Computed values

Q: What does scalar-relativistic r2SCAN give for the B–Mo pair (neutral atoms, isolated) (lowest-energy state found, classical scattering from the repulsive branch, Mo incident on B at rest, as a function of laboratory energy) (remark: not checked against measurements)?
A: The nuclear stopping cross section at 988 eV is 421 eV Å², the nuclear stopping cross section at 2963 eV is 723 eV Å², the nuclear stopping cross section at 9876 eV is 1090 eV Å² and the nuclear stopping cross section at 29628 eV is 1400 eV Å².

Q: What does scalar-relativistic r2SCAN give for the Ga–Rb pair (neutral atoms, isolated) (lowest-energy state found, classical scattering from the repulsive branch, Ga incident on Rb at rest, as a function of laboratory energy) (remark: not checked against measurements)?
A: The nuclear stopping cross section at 182 eV is 382 eV Å², the nuclear stopping cross section at 545 eV is 686 eV Å², the nuclear stopping cross section at 1816 eV is 1260 eV Å² and the nuclear stopping cross section at 5447 eV is 1980 eV Å².

Task: estimate the scalar-relativistic r2SCAN result for an isolated pair of neutral Ca and Tl atoms (lowest electronic state found, classical scattering by the repulsive part of the potential, Ca striking Tl at rest, by laboratory energy) (remark: not checked against measurements).
Answer: nuclear stopping cross section at 120 eV 160 eV Å², nuclear stopping cross section at 359 eV 290 eV Å², nuclear stopping cross section at 1196 eV 522 eV Å² and nuclear stopping cross section at 3588 eV 818 eV Å²

Q: What does scalar-relativistic r2SCAN give for an isolated pair of neutral Mo and Ta atoms (lowest electronic state found, classical scattering by the repulsive part of the potential, Mo striking Ta at rest, by laboratory energy) (remark: not checked against measurements)?
A: The nuclear stopping cross section at 153 eV is 320 eV Å², the nuclear stopping cross section at 459 eV is 656 eV Å², the nuclear stopping cross section at 1530 eV is 1310 eV Å² and the nuclear stopping cross section at 4591 eV is 2200 eV Å².